Simulation summary

[r2SCAN+D3(BJ)-ATM] Au2AsPO8 (C2): heat of formation = -1.13 eV/atom
[rVV10] InScSb2Se6 (No. 160): heat of formation = -0.64 eV/atom
[HSE06 hybrid DFT] GaMg2AgS4 (No. 121): heat of formation = -1.09 eV/atom
[r2SCAN+rVV10] ZnCa2Sr (No. 123): heat of formation = -0.09 eV/atom
[MACE-MPA-0 (machine-learned potential)] AlGaBSb3 (No. 44): heat of formation = 0.12 eV/atom
[SevenNet-l3i5 (machine-learned potential)] Cu4PtCoSc6 (No. 12): heat of formation = -0.48 eV/atom
[r2SCAN meta-GGA] CaLa2Cd3 (P4/mmm): heat of formation = -0.38 eV/atom
[DFT (PBEsol)] Sn2Pd3S2 (No. 166): heat of formation = -0.49 eV/atom
[MS1] Au2Nb2Ta3Hf (No. 107): heat of formation = -0.18 eV/atom
[PET-OMat-S (machine-learned potential)] NiZrSi2 (No. 99): heat of formation = -0.53 eV/atom
[MACE-MPA-0 (machine-learned potential)] CaAl2Si2O8 (P-3): heat of formation = -3.17 eV/atom; vs expt.: CaAl2Si2O8 (anorthite, P-1): formation enthalpy -4234 kJ/mol (298.15 K)
[MACE-MPA-0 (machine-learned potential)] CsPbInCl6 (P312): heat of formation = -1.50 eV/atom
[DFT-LDA] CdHg2STe2 (C222) (remark: doubtful: it includes the strain energy of another functional's geometry): heat of formation = -0.16 eV/atom
[PET-OMat-S (machine-learned potential)] Sn2Mn2Y (No. 139) (remark: not the ground state): heat of formation = -0.17 eV/atom
[r2SCAN-L] MoZrN (No. 129): heat of formation = -1.24 eV/atom
[LAK] Nb2SrSi2C (No. 123): heat of formation = -0.44 eV/atom
[HSE06 hybrid DFT] CuRhMo3Ti3 (No. 146): heat of formation = -0.18 eV/atom
[r2SCAN meta-GGA] BaLaAuS2Se (Cmcm): heat of formation = -1.86 eV/atom
[DFT (PBEsol)] ordered Cd0.875Hg0.125Te (No. 156): heat of formation = -0.35 eV/atom
[r2SCAN meta-GGA] IrSc4Mg3 (No. 123): heat of formation = -0.33 eV/atom
[DFT (PBEsol)] ordered GaP0.2As0.8 (No. 160): heat of formation = -0.33 eV/atom
[AM05] Ga2InP3 (No. 25) (remark: doubtful: it includes the strain energy of another functional's geometry): heat of formation = -0.32 eV/atom
[r2SCAN meta-GGA] ZnTiZr4 (No. 123): heat of formation = -0.05 eV/atom
[PET-OMAD-S (machine-learned potential)] Ga4PAs2Sb (No. 160): heat of formation = -0.25 eV/atom